Simulation summary

CHGNet 0.3.0 (machine-learned potential) run on In2TeS, freestanding sheet (remark: doubtful: the cell and its end members may not have kept one structure) finished: E_mix (reference: InTe and InS sheets of the same type) = 9.704 meV per atom